DFT results

[rev-vdW-DF2] a-SiO₂ surface at a coverage of 4.1 OH/nm², band of the O-H stretch of OH bonded to Hf (the lower in wavenumber of 2 such; one mode per cell) at the reacting site after the step O-H* + O-Hf(OH)3* → (O)2Hf(OH)2* + H2O (earlier: HfCl4 binds at O-H and loses Cl as HCl, then H2O replaces the grafted group's Cl with OH, releasing HCl (three times)), computational cell 1.5 nm² in area (remark: one small patch, and a learned potential made the glass; the product may have lower forms): mean length of the bonds involved in the stretch = 0.971 Å